Compound; Case; Theory; Remark; Result
amorphous In-Ga oxide (In:Ga = 2:1); "O atom (bonded to 2 In and 1 Ga; 2.84 Å from the defect) at an O vacancy holding two H (charge +2; as one H on metal and a hydroxyl; the missing O was bonded to 1 In and 2 Ga; nearest metals Ga at 1.8 Å, Ga at 2.0 Å, In at 2.6 Å, In at 3.3 Å and In at 3.3 Å)"; r²SCAN; "such values missed their lab check; a learned potential made the glass; includes a lasting rearrangement of the glass"; "¹⁷O quadrupole coupling C_Q (eQV_zz/h) 3.30 MHz; EFG tensor asymmetry 0.15"
amorphous InGaZnO4; "O atom (neighbours Ga at 1.82 Å (which has 4 O), Zn at 1.97 Å (4 O), In at 2.12 Å (5 O); 4.28 Å from the defect) at an O vacancy holding one H (charge 0; as H on metal; the missing O was bonded to 1 In, 2 Ga and 1 Zn; nearest metals Ga at 1.8 Å, Zn at 2.1 Å, In at 2.3 Å, Ga at 2.4 Å and In at 3.3 Å)"; r²SCAN; "not checked against measurements; a learned potential made the glass; it may ionize in a larger cell; this form is never the stable one in HSE06"; "¹⁷O Fermi contact term -57.7 MHz; smallest-magnitude principal component of the oxygen-17 hyperfine interaction -48.5 MHz; oxygen-17 principal hyperfine parameter A of intermediate magnitude -48.8 MHz; ¹⁷O hyperfine tensor eigenvalue of greatest magnitude -75.7 MHz"